Calculated properties

Within r2SCAN+rVV10 shifted to the HSE06 gap, ThSrNa2Se4 (P2/m) is found to have a refractive index for 589 nm light polarised at an angle of 41° to the a-axis of 2.35, a refractive index at 589 nm for light polarized along b of 2.48 and a refractive index (589 nm, 22° from c) of 2.50. AuLaO (P4/nmm) was studied in r2SCAN shifted to the HSE06 gap, where its index of refraction at 589 nm for light polarized perpendicular to the c-axis equals 4.39 and its index of refraction for c-polarized light (589 nm) equals 4.41. Rb2B10O14(OH)4·H2O (P-1) was studied in r2SCAN shifted to the HSE06 gap, where its refractive index at 589 nm for light polarized along a equals 1.50, its index of refraction at 4° to the b-axis for a wavelength of 589 nm equals 1.52 and its refractive index approximately perpendicular to (001) at a wavelength of 589 nm equals 1.57. USeCl (P-1) was studied in r2SCAN+rVV10 shifted to the HSE06 gap, where its refractive index (589 nm, 36° from c) equals 2.73, its refractive index at 589 nm nearly normal to the ac plane equals 2.81 and its refractive index for 589 nm light polarised at an angle of 36° to the a-axis equals 3.18.